{"compound": "post-aragonite calcium carbonate", "space_group": "Pmmn, No. 59", "system": "at 8 GPa", "method": "AM05", "hole mass (harmonic mean over directions) [m_e]": 1.321}
{"compound": "monoclinic In6N2P3As", "space_group": "Cm, No. 8", "method": "PET-OMat-S (machine-learned potential)", "remark": "without LO-TO splitting", "top optical phonon [cm-1]": 442}
{"compound": "orthorhombic Ti2Ru7", "space_group": "Fmmm, No. 69", "system": "+0.5% uniaxial strain along [001]", "method": "DFT-PBEsol", "density of states within about 0.2 eV of the Fermi level [states/eV per atom]": 1.260, "energy relative to the unstrained cell [meV/atom]": 0.270, "uniaxial stress, positive in tension [GPa]": 1.131}
{"compound": "Y2MnCu4As3", "space_group": "P-4m2", "method": "SevenNet-l3i5 (machine-learned potential)", "elastic constant C44 [GPa]": 25.92, "Poisson's ratio (Hill average)": 0.364, "longitudinal speed of sound in a polycrystal [km/s]": 4.407, "transverse speed of sound in a polycrystal [km/s]": 2.038, "elastic Debye temperature [K]": 265.2}
{"compound": "monoclinic AsOF", "space_group": "P21, No. 4", "method": "GW (G₀W₀@HSE06)", "theoretical smallest direct gap [eV]": 7.048}
{"compound": "hexagonal CaAgBi", "space_group": "P-6m2, No. 187", "system": "on the lattice of CaAgSb", "method": "DFT-PBEsol", "density of states within about 0.2 eV of the Fermi level [states/eV per atom]": 0.343}
{"compound": "tetragonal AgIn4AlSe8", "space_group": "P-42m, No. 111", "method": "hybrid DFT (HSE06)", "remark": "doubtful: it includes the strain energy of another functional's geometry", "energy of formation [eV/atom]": -0.68}
{"compound": "orthorhombic HfNi2Ru4Zn", "space_group": "Amm2, No. 38", "system": "-2.25% biaxial strain in the (001) plane, other dimensions held", "method": "hybrid DFT (HSE06)", "theoretical band gap [eV]": 0.00}